{"formula": "2H-MoS2", "sg": "P63/mmc", "case": "Be on Mo's site", "xc": "DD-RSH-CAM", "distance from the Be atom to its nearest neighbour, S (charge 0) [Å]": 2.02, "displacement of the Be atom from the lattice site (charge 0) [Å]": 0.80, "distance from the Be atom to its nearest neighbour, S (charge -1) [Å]": 2.02, "displacement of the Be atom from the lattice site (charge -1) [Å]": 0.81, "distance from the Be atom to its nearest neighbour, S (charge -2) [Å]": 2.03, "displacement of the Be atom from the lattice site (charge -2) [Å]": 0.74}